Computed values

boron arsenide [F-43m, cubic] (under uniaxial strain perpendicular to (100), in-plane lattice parameters fixed) was studied in r2SCAN (remark: not checked against measurements), where its uniaxial-strain ideal strength σ_ideal at the first Cauchy stress maximum equals 51.6 GPa, its engineering strain at the peak of the tensile stress–strain curve equals 33 % and its ratio of theoretical strength to longitudinal modulus equals 0.179.